1. Y7Ni2TeSe [#44]: r2SCAN+rVV10 density of electronic states g(E) within roughly 0.4 eV on either side of the Fermi level 0.832 states/eV per atom
2. Ti2Cu2Al11Ga [C2/m], middle pair: r²SCAN (remark: doubtful: the cells may differ in a second way, such as a distortion that only some of them made, so their differences needn't come from the stated change) pairwise interaction energy ΔE_int (positive = repulsive) 0.055 eV
3. CaZnSi2O6 clinopyroxene, substitutional B impurity at the Si site, 1/8 substitution: DD-r2SCANH (remark: doubtful) theoretical max. energy gap near E_F 4.799 eV
4. Mn2Rh3Si (010) [#65], 6.3 Å slab: PBEsol density of electronic states g(E) within roughly 0.2 eV on either side of the Fermi level 0.774 states/eV per atom, spin polarisation near the Fermi level 17.47 %, highest spin moment of any atom 3.949 μB
5. PdTe [#166], neutral H interstitial, supercell of 28 atoms, under tellurium-rich conditions: r²SCAN (remark: doubtful: it includes the strain energy of another functional's geometry) E_form 1.2 eV
6. CuBiS2 (11-20) [#166], 8.3 Å slab: HLE16 ionisation energy 6.4 eV
7. SrCdAsI [#166], sheet, 1 monolayer: HSE12 electron affinity χ 4.4 eV
8. BaSr4Ca8 [#12]: MACE-MPA-0 (machine-learned potential) bulk modulus B 14 GPa
9. La8Rh5Co [#82]: r²SCAN unit-cell parameter a 8.905 Å, c-axis length 9.037 Å
10. InGaAlAs3 [#5], neutral vacant Al site (site 2 of 2), 36-atom simulation cell: r²SCAN theoretical max. energy gap near E_F 0.870 eV, theoretical gap between the highest occupied and lowest unoccupied levels 0.000 eV
11. bcc W: PBEsol unit-cell parameter a 3.155 Å [expt.: a = 3.16 Å (bcc, 298 K)]
12. TiMoTaC3 (010) [#12], 9.3 Å slab: r²SCAN surface energy σ 3.4 J/m2
13. hexagonal HfB2 (11-20), 9.4 Å slab: MACE-MPA-0 (machine-learned potential) surface energy σ 3.0 J/m2
14. ordered Hg0.5Zn0.5Se0.75Te0.25 [#160], neutral vacant Zn site (site 1 of 2), 32-atom simulation cell: r²SCAN mean outward relaxation of the nearest neighbours around the defect -0.083 Å, maximum host-atom displacement 0.438 Å
15. Au2AgInSb [P3m1]: PBEsol density of electronic states g(E) within roughly 0.4 eV on either side of the Fermi level 0.379 states/eV per atom
16. ordered ScHf0.5Zr1.5Al3 [#44]: HSE06 (remark: doubtful: it includes the strain energy of another functional's geometry) ΔH_f -0.5 eV/atom
17. ScRh2NiB [#123], substitutional Ru impurity at the Rh site, 1/12 substitution: r2SCAN+rVV10 ΔE_sub 0.8 eV
18. SrBi2O4 [#12], substitutional Lu impurity at the Sr site, 1/4 substitution: r2SCAN+D3(BJ) unit-cell parameter a 19.25 Å, cell parameter along the b axis 4.253 Å, c-axis length 6.228 Å, average bond length at the dopant site (7 nearest neighbors) 2.425 Å, atomic volume change ΔΩ/Ω_0 0.230 %
19. Rb2Te5 [C2/m]: PBEsol (remark: doubtful: the gap is so narrow that the bands may be crossed or inverted) theoretical direct band gap 0.316 eV
20. Ni5Al, (010) film, around 11 Å thick, {110} surface in the parent cubic setting, substitutional Pt on the outermost Ni sites: PBEsol density of electronic states g(E) within roughly 0.2 eV on either side of the Fermi level 1.193 states/eV per atom, spin polarisation near the Fermi level -37.37 %, highest spin moment of any atom 0.414 μB
21. CaLaNi4Ge2 (11-20) [#187], 10.2 Å slab: r2SCAN+rVV10 work function φ 3.7 eV
22. LaBiO4 [#15]: MACE-MPA-0 (machine-learned potential) Voigt–Reuss–Hill shear modulus 47.79 GPa, VRH-averaged elastic modulus E 125.0 GPa, polycrystalline Poisson's ratio ν (Hill average) 0.308, v_L (polycrystal) 4.801 km s⁻¹, v_t (polycrystal) 2.529 km s⁻¹, elastic Debye temperature θ_D 339.4 K
23. Co2Ag [#164]: MACE-MPA-0 (machine-learned potential) volume 13 Å^3/atom
24. Zr3Ta2AlC2 (11-20) [#156], 7.9 Å slab: HISS work function φ 3.2 eV
25. V6MnIn [#200], substitutional Zn impurity at the Mn site, 1/4 substitution: r2SCAN+rVV10 density of electronic states g(E) within roughly 0.4 eV on either side of the Fermi level 1.015 states/eV per atom
26. La3PdGe3 [#44]: HSE06 theoretical band gap 0.0 eV
27. Pb3Sn2S2Te3 (010) [#8], 8.7 Å slab: LDA ionisation energy 4.8 eV
28. YGa3Al2 (10-10) [#164], 11.7 Å slab: HSE12 work function φ 4.2 eV
29. BeAg2I4 [#121]: HSE06 theoretical direct band gap 3.593 eV
30. W2S3 [P21/m]: SOGGA11 ΔH_f -0.5 eV/atom
31. Ba2MgF6 (10-10) [#164], 19.9 Å slab: r²SCAN ionisation energy 6.1 eV
32. Ag2ZnCl4 [I-4]: PET-OMat-S (machine-learned potential) Voigt–Reuss–Hill shear modulus 3.99 GPa, VRH-averaged elastic modulus E 10.64 GPa, second-order elastic constant C11 16.37 GPa, second-order elastic constant C12 12.43 GPa, second-order elastic constant C13 7.54 GPa, second-order elastic constant C33 11.82 GPa